Simulation summary

| formula | symmetry | system | method | remark | result |
|---|---|---|---|---|---|
| gallium aluminum nitride Ga2AlN3 | Cc | N-site C (site 2 of 3), sublattice concentration 1/24 | DFT-LDA | - | net spin moment of the cell 0.995 μB; largest spin moment on one atom 0.476 μB |
| YVO3 | Pnma | Ba substituting for Y, 25% Ba | GGA-PBEsol | - | density of states within about 0.4 eV of the Fermi level 0.466 states/eV per atom; spin polarisation near the Fermi level 91.97 %; net spin moment of the cell 7 μB; largest spin moment on one atom 1.349 μB |
| Mg3Zn4S2Se5 | R3m | S-site Sb (next to 4 Zn), sublattice concentration 1/6 | r2SCAN+rVV10 | - | net spin moment of the cell 1 μB; largest spin moment on one atom 0.268 μB |
| V3Ni | Pm-3n | - | TPSS | - | density of states within about 0.4 eV of the Fermi level 1.347 states/eV per atom |
| Ru3Rh3Co | R3m | - | MACE-MPA-0 (machine-learned potential) | - | energy of formation 0.08 eV per atom |
| Lu-Zn compound LuZn2 | Imma | (110) surface plane, t_film = 3.7 Å | HISS | doubtful | density of states within about 0.2 eV of the Fermi level 0.687 states/eV per atom |
| GeSi4C4Sn | I-4 | - | HSE | - | computed widest gap near the Fermi level 1.709 eV; computed gap between filled and empty levels 1.709 eV |
| Be2SnSiSb4 | I-4 | - | r²SCAN | doubtful: the gap is so narrow that the bands may be inverted | mean electron mass 0.25 electron masses |
| Zr-Ti-Ru compound ZrTi2Ru3 | P4/mmm | (110) surface plane, t_film = 6.6 Å | r²SCAN | - | work function 4.47 eV |
| manganese tungsten oxide Mn3WO6 | R-3 | - | PBEsol+DMFT | not the ground state | largest lasting moment of a d shell in the paramagnet 4.824 μB; largest instantaneous moment of a d shell 4.842 μB |
| iron cobalt nickel silicide Fe2Co5Ni2Si | P4/mmm | (110) surface plane, t_film = 6.9 Å | GGA-PBEsol | - | surface energy 2.56 J/m² |
| Ru-Co-Ni compound RuCo2Ni | P4/mmm | neutral vacant Ru site, 32-atom host supercell | GGA-PBEsol | - | density of states within about 0.4 eV of the Fermi level 1.482 states/eV per atom; spin polarisation near the Fermi level -6.57 %; net spin moment of the cell 26.96 μB; largest spin moment on one atom 1.386 μB |